Computed values

* zinc-blende Si0.5Ge0.5 in F-43m, no. 216, complex formed by C on the Si site and a H interstitial, an ordered alloy, charge 0, spin 1/2, about C3v symmetry, nucleus: Ge with 4 Si at 2.39 to 2.40 Å, 7.54 Å from the atom with the most spin, mean of 3 alike: HSE06 (remark: the isotropic part lacks core polarization) isotropic component of the germanium-73 hyperfine tensor -3.39 MHz, anisotropic ⁷³Ge hyperfine coupling constant b (A∥ = a + 2b) -0.29 MHz
* rutile germanium dioxide in P4_2/mnm, no. 136, Ge vacancy defect, charge 0, spin 1, about Cs symmetry, nucleus: Ge with 6 O at 1.73 to 2.17 Å, 2.96 Å from the atom with the most spin: HSE06 (remark: a lower, rearranged state exists; the state is in doubt; the ground state is unsure; the isotropic part lacks core polarization) isotropic component of the germanium-73 hyperfine tensor 5.99 MHz, anisotropic ⁷³Ge hyperfine coupling constant b (A∥ = a + 2b) -0.40 MHz
* germanium (Ge), divacancy, at the measured lattice, charge -3, spin 1/2, about C1 symmetry, nucleus: Ge with 3 Ge at 2.48 to 2.50 Å, 3.34 Å from the atom with the most spin: DD-PBE0 on HSE06 geometries (remark: probably depends on the cell's size; sensitive to the k-mesh; rough, as it's sensitive to the k-mesh; the isotropic part lacks core polarization) isotropic component of the germanium-73 hyperfine tensor -18.7 MHz, anisotropic ⁷³Ge hyperfine coupling constant b (A∥ = a + 2b) -0.99 MHz